Calculated properties

compound & symmetry & system & method & result \\
\hline
zinc hexafluorostannate (ZnSnF$_{6}$) & No. 148 & (10-10) surface plane, thickness t = 6.0 Å & HSE06 & calculated VBM–CBM gap 4.66 eV \\
Y$_{5}$Sc$_{4}$In$_{4}$ & No. 87 & - & PBEsol & formation energy per atom -0.37 eV atom⁻¹ \\
GeSbTe$_{3}$ & - & Se substitutional on Sb in a sheet, sublattice concentration 1/8 & r2SCAN & unit cell dimension a 4.112 angstrom; b lattice parameter 7.087 angstrom; thickness between the outermost atoms 7.371 angstrom; ⟨d$_{NN}$⟩ (dopant site, 6-fold coordination) 2.939 angstrom; relative change in area per atom -0.239 % \\
MgPd5Ga2 & I4/mmm & neutral Pd vacancy (next to 4 Ga, 2 Mg and 6 Pd), 32-atom cell & optB88-vdW & density of states within about 0.4 eV of the Fermi energy 0.286 states/eV per atom \\